HSE06 (relaxed in HSE06) + transition-state theory with r²SCAN prefactors predicts that H at an interstitial site in amorphous In-Si oxide (In:Si = 14:1 at. ratio) (sample average) (remark: a learned potential made the glass; the activation energy is too high, to judge by measurements on In-Ga-Zn oxides) has a log10 of the defect's diffusivity in cm²/s (charge +1, at 100 °C) of -17.8, a log10 of the defect's diffusivity in cm²/s (charge +1, at 200 °C) of -14.4, a log10 of the defect's diffusivity in cm²/s (charge +1, at 300 °C) of -12.1 and a log10 of the defect's diffusivity in cm²/s (charge +1, at 400 °C) of -10.5. PBEsol ΔSCF on r²SCAN+rVV10 geometries predicts that a surface O atom (bonded to O and 3 Hf; 2.2 Å below the adsorbate-free surface's top heavy atom) beside reacted F2 (split into 2 × F (on Hf)) on hydroxylated (001) surface of monoclinic HfO2 with 7.6 bridging OH groups per nm² (adsorption density 0.95 nm⁻²) (remark: its lab check passed, but had no case like this; other products may be lower; less sure, as electrons probably drifted into a level that the hole pulls down) has a core-level O 1s binding energy (from the vacuum level of the adsorbate-free surface, calibrated to one measured line) of 537.48 eV and a core-level O 1s binding-energy shift (relative to the substrate's own line) of 2.08 eV. LDA on r²SCAN+rVV10 geometries predicts that a slab model of the tetragonal ZrO2 (001) surface (P42/nmc, free-standing, 4 cation layers) (hkl in the 3.6 × 3.6 × 5.2 Å cell setting, 2 H2O/26 Å² adsorbed on each face) (remark: not checked against measurements; it may have no barrier to the lower form; only metastable) has an energy relative to the bulk monoclinic (P21/c) phase and free H2O at 0 K of -98.1 meV per cation. r²SCAN+rVV10 gives a surface N atom (bonded to 2 Si, and to C of the adsorbate; level with the adsorbate-free surface's top heavy atom; one of 2 alike) beside intact adsorbed CO on bare β-Si3N4 (10-10) surface (adsorption density 0.76 nm⁻²) (remark: a bond of the surface opens) a shortest bond length N-Si of 1.71 Å, a longest bond length N-Si of 1.76 Å and a bond length N-C (to the adsorbate) of 1.44 Å. HSE06 on r²SCAN+rVV10 geometries predicts that antipolar orthorhombic (Pbca) Hf0.75Zr0.25O2 with Ba on 3.12% of the cation sites and compensating vacancies on 1.56% of the O sites (stress-free, one quasi-random Hf23Zr8BaO63 cell) (remark: not checked against measurements) has an energy relative to the polar Pca21 phase of -14.9 meV per formula unit. rev-vdW-DF2 predicts that the band of the Si-O stretch of OH bonded to Si (3 modes per cell) at the reacting site after the step O-HfCl3* + N2H4 → O-HfCl2(NHNH2)* + HCl (earlier: HfCl4 binds at O-H and loses Cl as HCl) on α-cristobalite SiO2(101) with 4.9 single silanols per nm² (1.6 nm² cell) (remark: such values missed their lab check in r2SCAN+rVV10; the product may have lower forms) has a harmonic wavenumber (intensity-weighted mean) of 931 cm-1. HSE06 on r²SCAN+rVV10 geometries gives (Be, Ti) co-doped layered hexagonal GaN with 16.7% Be and 16.7% Ti on the cation sites, layers held flat (stress-free, Ga32Be8Ti8N48 SQS supercell, one configuration) (remark: this method missed its lab check) a calculated band gap (counting any defect levels) of 1.87 eV. LAK on r²SCAN geometries predicts that an O atom (bonded to 1 In and 2 Ga; 3.82 Å from the defect) at an O vacancy (charge +2; the missing O was bonded to 2 In, 1 Ga and 1 Zn; nearest metals In at 2.0 Å, Zn at 2.0 Å, In at 2.4 Å, Ga at 2.6 Å and Ga at 3.6 Å) in a-InGaZnO (In:Ga:Zn = 2:3:1) (remark: such values missed their lab check; a learned potential made the glass) has a quadrupole coupling C_Q of ¹⁷O of 4.66 MHz. RPBE//r²SCAN+rVV10 predicts that the reaction O-In(NMe2)2* + H2O → O-In(NMe2)(OH)* + HNMe2 (co-reactant's ligand exchange; following O-H* + In(NMe2)3 → O-In(NMe2)2* + HNMe2; the grafted In is bonded to one O and two OH of the surface) on hydroxyl-covered β-Ga2O3(010) surface bearing 5.8 terminal and 5.8 bridging OH groups nm⁻² (surface cell area 1.37 nm²) (remark: r2SCAN+rVV10 missed its lab check on barriers; a barrierless path may exist; a higher saddle may lie on the way; the saddle covers only a later part of the step) has an activation barrier (from the start of the path) of -0.04 eV and a transition-state energy (relative to the separated reactants) of -0.36 eV. HISS predicts that interstitial H near the interface of amorphous La2O3 on amorphous SiO2 (4.0 Å into the amorphous La2O3 from interface 1, bonded to 1 O at charge +2, bonded to 2 La at charge -1) (remark: one site in one model; the H stays a proton, with its electrons on the stack's own atoms; a charge may be bound only by the small cell; its depth differs with its charge; the same calculation in HSE06 missed its lab check) has an effective correlation energy U (charge 0) of -1.80 eV. PBEsol on HSE06 geometries gives an Ag_Ga center in zinc-blende gallium(III) arsenide [F-43m] (charge -1, spin 1/2, about C1 symmetry, nucleus: As with 3 Ga at 2.42 to 2.44 Å and 1 Ag at 2.55 Å, with the most spin) (remark: sensitive to the k-mesh; rough, as it's sensitive to the k-mesh) a quadrupole coupling eQVzz/h of ⁷⁵As of 17.1 MHz. PBEsol on r²SCAN geometries gives Nb diffusing by the vacancy mechanism in molybdenum hemicarbide (Mo2C) [Pbcn] (on the Mo site, paired with a V_Mo, axes a < c < b) (remark: the same calculation in r2SCAN missed its lab check) an activation energy of diffusion at a fixed vacancy concentration of 2.71 eV. r²SCAN on HSE06 geometries gives F on O's site next to Zn on Al's site in α-Al2O3 [R-3c] (charge -1, spin 1/2, about C1 symmetry, nucleus: O with 4 Al at 1.85 to 2.02 Å, 3.1 Å from the atom with the most spin) (remark: this charge is never the stable one) a quadrupole coupling eQVzz/h of ¹⁷O of 2.50 MHz and a net spin on the atom (in its Voronoi cell) of 0.071 electrons. DFT-PBEsol gives the band of the rock of CH3 bonded to O (2 modes per cell) at the reacting site before the step OMe* → H2C=O* + H* (earlier: OMe is adsorbed alone) on Ru(0001) with no preadsorbed species (1.0 nm² supercell) (remark: not checked against measurements) an infrared intensity (per cell, field normal to the surface) of 0.0 km/mol. LDA on r²SCAN+rVV10 geometries predicts that a shorted capacitor of polar (Pca21) Hf0.5Zr0.5O2 (111) between Ru(0001) electrodes (6 cation planes thick, ordered alloy, hcp Ru strained to fit the film, abrupt single-domain model, polarization counted from cubic fluorite, with Nb in place of the metal of the electrode's first plane at its top interface, polarized toward the top interface) (remark: not checked against measurements; the film became distorted at an interface) has an out-of-plane electric field in the film (negative if it opposes the polarization) of -3.3 MV/cm. r²SCAN with a full core hole predicts that an O atom (neighbours Ga at 1.83 Å (which has 4 O), Ga at 1.84 Å (4 O), Ga at 1.91 Å (4 O)) in amorphous Ga-Zn oxide (Ga:Zn = 5:1) (defect-free, quenched sample 5, 1 eV broadening, energy scale calibrated to ZnO's measured peak) (remark: not checked against measurements; a learned potential made the glass) has a peak cross-section of the O K-edge absorption (1st of 3 peaks) of 0.97 Mb, a peak cross-section of the O K-edge absorption (2nd of 3 peaks) of 1.31 Mb and a peak cross-section of the O K-edge absorption (3rd of 3 peaks) of 0.43 Mb. r²SCAN on r²SCAN+rVV10 geometries predicts that the reaction W-O + H2 → W-H + H-O of one molecule with one W-O bond in WO3 in non-crystalline form (at one 1.7 Å bond picked for a low product, with the attacked W bonded to 4 O, and the leaving O to 1 W) (remark: the same calculation in r2SCAN+rVV10 missed its lab check on reaction energies; a learned potential made the glass; other bonds change too; its cells are open ones, with large voids; the search is unsure in glasses with a metal; reducing the cations instead may be far more favourable; the attacked bond doesn't fully break) has a reaction energy (from the free gas and the empty glass, negative if favourable) of -0.23 eV. DFT (r2SCAN) gives an H atom (neighbours Ga at 1.57 Å (which has 3 O), Ga at 1.99 Å (4 O); nearest O at 2.46 and 2.49 Å) at an O vacancy with one H 2.4 Å away (charge 0; as H on metal; the missing O was bonded to 1 In and 2 Ga; the metals nearest to the vacant site are In at 1.8 Å, In at 2.4 Å, Ga at 2.6 Å, Zn at 3.0 Å and Ga at 3.5 Å) in amorphous In-Ga-Zn oxide (In:Ga:Zn = 2:1:1) (remark: a learned potential made the glass; this form is never the stable one in HSE06) a net s spin on the atom (in its PAW sphere) of 0.011 electrons. ωB97M-V//ωB97X-D3(BJ) predicts that gaseous VCl3(NMe2) (name: trichloro(dimethylamido)vanadium) (remark: not checked against measurements; unsure, as CCSD(T) disagrees; spin-contaminated) has a vertical ionization energy of 8.83 eV. r²SCAN+rVV10 predicts that a Nb_Cd center in wurtzite cadmium(II) selenide [P63mc] has a Bader charge of the Nb atom (defect charge +3) of 1.79 e, a Bader charge of the Nb atom (defect charge +2) of 1.66 e and a Bader charge of the Nb atom (defect charge +1) of 1.47 e. DFT (LDA) gives a perovskite cell of 8 BaTiO3 units with co-substitution of 2 Ba by Nd and 2 Ti by Al (single SQS, zero stress, space group Cm, pseudocubic a ≤ b ≤ c) (remark: the same calculation in r2SCAN+rVV10 missed its lab check; the cell is polar, so this may be a frozen ferroelectric's response) a soft-mode frequency along a of 43 cm-1, a soft-mode frequency along b of 92 cm-1, a soft-mode frequency along c of 92 cm-1, a soft-mode share of the ionic permittivity along a of 0.83, a soft-mode share of the ionic permittivity along b of 0.16 and a soft-mode share of the ionic permittivity along c of 0.16. rev-vdW-DF2//r²SCAN+rVV10 gives the ligand transfer F* + BCl3 → Cl* + BFCl2, which hands Cl to a top Al atom (originally bonded to 5 F; already with 1 Cl in place of as many F) on α-AlF3(01-12), five-coordinated site (surface unit cell of 1.92 nm²) (remark: not checked against measurements) an energy of the most strongly bound state found (relative to the separated reactants) of -1.13 eV. HSE06 at r²SCAN's lattice gives the (Na_Zn–S_O) defect complex in wurtzite zinc(II) oxide (charge +3, C1 but nearly Cs symmetry, local vibrational mode: the 3rd highest of 6 found about its light atoms, mostly of atoms other than the defect's S, in a phonon gap) (remark: its lab check passed, but had no case like this; further local modes may be missing) a harmonic wavenumber of 346 cm-1. PBEsol on rescaled r²SCAN geometries predicts that an unsupported nanowire of diameter 1.71 nm with its axis along [110], made of titanium monoaluminide (TiAl) [P4/mmm] (indexed on the four-atom cell, periodic unit of 40 atoms (Al20Ti20), 300 K, current along the nanowire) (remark: not checked against measurements) has a ballistic conductance (Fermi level shifted by -0.2 eV) of 17.1 G₀, a ballistic conductance (Fermi level shifted by -0.1 eV) of 17.0 G₀, a ballistic conductance (Fermi level shifted by +0.1 eV) of 15.1 G₀ and a ballistic conductance (Fermi level shifted by +0.2 eV) of 14.3 G₀.